r²SCAN+rVV10 gives tricarbonyl(1,3-cyclohexadiene)ruthenium adsorbed on bare Cu(111) (coverage 1.14 per nm², intact) (remark: partly dissociated, with a bond stretched by over 18%; at best metastable, as a reacted form is lower in r2SCAN+rVV10) a shortest adsorbate–surface Ru–Cu distance of 2.55 Å, a maximum adsorption-induced Ru–C bond length change of 1.852 Å, a largest change in C-C bond length on adsorption of -0.066 Å and a maximum adsorption-induced C–O bond length change of 0.020 Å.